Simulation summary

InP, Ag<sub>In</sub>, charge -2, atom: P with 1 Ag at 2.47 Å and 3 In at 2.52 Å, 2.5 Å from the defect by PBEsol ΔSCF on r2SCAN geometries (remark: such values missed their lab check, which had only other elements; one k-point can split like atoms by about 0.3 eV) → core-level P 2p binding-energy shift (relative to the perfect crystal) -0.76 eV